PBEsol predicts that the (100) surface of RbNbAsO5Cl (space group P4/nmm) (13.4 Å film) has a specific surface energy of 0.4 J m⁻².
OFR2 gives P substituting for Bi in Hf6VBi2 (space group P31m) (1 in 6) a density of states within about 0.4 eV of the Fermi energy of 0.779 states/eV per atom.
r2SCAN predicts that AuCaAs (11$\bar{2}$0) (space group P$\bar{6}$m2, no. 187) (19.5 Å thick film) has a density of states within about 0.2 eV of the Fermi energy of 0.220 states/eV per atom.
MACE-MPA-0 (machine-learned potential) predicts that ordered Mg$_{0.5}$Hg$_{0.5}$Se (space group Cm, no. 8) has a VRH shear modulus G of 15.01 GPa, a Young's modulus (Voigt–Reuss–Hill average) of 40.12 GPa, a Hill-averaged Poisson ratio of 0.337, a longitudinal wave velocity of the polycrystalline aggregate of 3.338 km s⁻¹, a transverse wave speed c$_T$ in a polycrystalline solid of 1.656 km s⁻¹ and a Θ$_D$ (elastic) of 180.0 K.